Calculated properties

According to r²SCAN+rVV10, the band of the Si-O stretch of OH bonded to Hf and Si (one mode per cell) at the reacting site after the step O-Hf(OMe)3* → O-HfH(OMe)2* + H2C=O (earlier: Hf(OMe)4 monomer binds at O-H and loses OMe as MeOH) on α-cristobalite SiO2(101) with 4.9 single silanols per nm² (1.6 nm² cell) (remark: not checked against measurements; the product may have lower forms) has an IR intensity per cell with the field normal to the surface of 63 km/mol.